Ti6MnRu5 (Immm), (001) surface, no spin; r2SCAN meta-GGA; work function 4.51 eV
GaIrTi6 (Pm-3, cubic), (211) facet; r2SCAN meta-GGA; work function 3.69 eV
CoNb4Si (P4/mcc, tetragonal), (102) facet, without spin polarization; r2SCAN meta-GGA; work function 3.81 eV
Fe8Co (I4/mmm), (110) surface; r2SCAN meta-GGA; work function 4.87 eV
TiGe (Pnma, orthorhombic), (211) facet; DFT (PBEsol); work function 4.14 eV
A15 Mo3Ge (Pm-3n, cubic), (100) facet; r2SCAN meta-GGA; work function 4.34 eV
VW3 (Fm-3m), (211) surface; r2SCAN meta-GGA; work function 4.21 eV
Mn3Co4Al (I4/mmm), (211) surface; r2SCAN meta-GGA; work function 4.04 eV